DFT results

Calculations on ZnFeS2 in P-4m2 with r2SCAN yield a net magnetization of 0.0 μB/atom. With r2SCAN, we obtain for the (2-1-14) Ta9Os8AuSn3Sb6 surface in P31m (remark: may be polar) a surface energy γ of 2.1 J/m². Calculations on the (110) cubic perovskite SrNbO3 surface with r2SCAN yield a surface energy γ of 1.5 J/m². With r2SCAN, we obtain for Cu4B4TeSe7 in P1 a volume of 18 Å3/atom.